Calculated properties

DFT-PBEsol run on B2Po2O7 (space group C2/m) finished: volume = 11.3 Å³ per atom
DFT-PBEsol run on TiNi6Pt4ZnAl8 (space group I-4) finished: bulk modulus = 184 GPa
DFT-r2SCAN run on orthorhombic La2BC (space group Cmcm) finished: formation energy = -0.27 eV per atom
r²SCAN+rVV10 run on monoclinic Be2GaAlSbAsTe2 (space group P2_1) finished: density = 4.90 g/cm³, energy above competing phases = 49 meV/atom, cohesive energy = 3.56 eV/atom
DFT-HSE06 run on triclinic Ti8Ge16O47Se (space group P1) finished: magnetic moment = 0.00 μB per atom
DFT-r2SCAN run on trigonal Pt8Ge (space group P-31m) finished: shear modulus = 34 GPa, Young's modulus = 99 GPa
DFT-r2SCAN run on hexagonal W5ReC6 (space group P-62m), V_C[0] finished: change of the net moment by a vacancy = 0.00 μB
PET-OMat corrected by BEEF-vdW, by classical dynamics run on ScNbF7 (space group P42nm), element: F, temperature: 800, vacancies: 0 finished: log10 of F's tracer diffusion coefficient (or its upper limit) at 800 K in the perfect crystal, in dynamics under a potential corrected by DFT = -5.46 cm²/s, log10 of F's ionic conductivity (or its upper limit) at 800 K in the perfect crystal, in dynamics under a potential corrected by DFT = -0.42 S/cm
evGW0 run on orthorhombic GeF2 (germanium(II) fluoride) (space group P2_12_12_1) finished: calculated band gap = 7.15 eV
r²SCAN+rVV10 run on BaBe2As2 (space group I4/mcm), (211) surface finished: surface energy = 0.71 J/m²
a search for surface states (r²SCAN) run on LT-zirconium(IV) molybdate (remark: may differ on a face or cut of like energy; a learned potential puts a cut that couldn't be used 0.09 J/m² lower) finished: calculated reach of empty surface states into the gap = 0.01 eV, calculated reach of filled surface states into the gap = 1.10 eV, calculated part of the gap that surface states fill = 1.11 eV
DFT-HSE06 run on LiBiGa6O12 (space group R-3) finished: calculated least direct gap = 2.89 eV, calculated band gap with spin-orbit coupling = 2.80 eV